Calculated properties

Q: What does DFT-LDA give for the (11-20) surface of θ-TaN [P-6m2] (10.2 Å film)?
A: The DOS near E_F (about ±0.2 eV) is 0.435 states/eV per atom.

Task: estimate the r²SCAN result for the (001) face of Ruddlesden-Popper MnSr2O4 (6.3 Å thick film) (remark: not the ground state; doubtful).
Answer: DOS near E_F (about ±0.2 eV) 0.041 states/eV per atom and spin polarisation near the Fermi level 56.98 %

Task: estimate the PBEsol+D3(BJ) result for a (0001) film of Ag (about 7 Å thick) (remark: doubtful).
Answer: DOS near E_F (about ±0.2 eV) 0.313 states/eV per atom

Task: estimate the GGA-PBE result for the (0001) face of corundum-type Ti2O3 [R-3c] (4.6 Å thick film).
Answer: DOS near E_F (about ±0.2 eV) 0.628 states/eV per atom

Task: estimate the GGA-PBE result for the (110) face of AlZnMn2 [P4/mmm] (5.7 Å thick film).
Answer: DOS near E_F (about ±0.2 eV) 0.788 states/eV per atom, spin polarisation near the Fermi level -23.13 % and maximum site-projected spin moment 3.187 μB

Q: What does revPBE give for the (100) surface of NiFe [C2/m] (16.5 Å film)?
A: The DOS near E_F (about ±0.2 eV) is 0.985 states/eV per atom, the spin polarisation near the Fermi level is -67.93 % and the maximum site-projected spin moment is 2.836 μB.

Q: What does PW91 give for the (100) face of PtIrGeSi [Pmn2_1] (7.2 Å thick film)?
A: The DOS near E_F (about ±0.2 eV) is 0.519 states/eV per atom.

Q: What does GGA-PBEsol give for the (001) face of B20 GaPt (9.9 Å thick film)?
A: The DOS near E_F (about ±0.2 eV) is 0.319 states/eV per atom.

Task: estimate the GGA-PBE result for the (100) face of TiNbO4 [Cmmm] (10.0 Å thick film).
Answer: DOS near E_F (about ±0.2 eV) 0.451 states/eV per atom

Task: estimate the r2SCAN+SOC result for a (110) film of PdAu (about 10 Å thick ({100} on the underlying cubic axes), with Cu for the outermost Au).
Answer: DOS near E_F (about ±0.2 eV) 0.702 states/eV per atom

Task: estimate the GGA-PBE result for the (010) face of PtTiSiGe [Pmc2_1] (6.5 Å thick film).
Answer: DOS near E_F (about ±0.2 eV) 0.623 states/eV per atom

Task: estimate the GGA-PBEsol result for the (010) face of CrTi3N4 [C2/m] (7.4 Å thick film).
Answer: DOS near E_F (about ±0.2 eV) 0.482 states/eV per atom, spin polarisation near the Fermi level -12.61 % and maximum site-projected spin moment 1.472 μB

Task: estimate the PBE+D3(BJ) result for an atomically thin sheet of TaHfTe4 [P2/m] (1 ML).
Answer: DOS near E_F (about ±0.2 eV) 0.527 states/eV per atom

Task: estimate the PBE+D3 result for a (111) film of LiAl3 (about 12 Å thick, with Mg for the outermost Al) (remark: doubtful).
Answer: DOS near E_F (about ±0.2 eV) 0.341 states/eV per atom

Q: What does r2SCAN+rVV10 give for a sheet of WMoTe4 [Pmn21] (2 layers)?
A: The DOS near E_F (about ±0.2 eV) is 0.148 states/eV per atom.

Task: estimate the vdW-DF2 result for an atomically thin sheet of PtSn2VS8 [P2] (1 ML) (remark: doubtful: the cell's symmetry or starting geometry may have kept it from a lower structure).
Answer: DOS near E_F (about ±0.2 eV) 0.267 states/eV per atom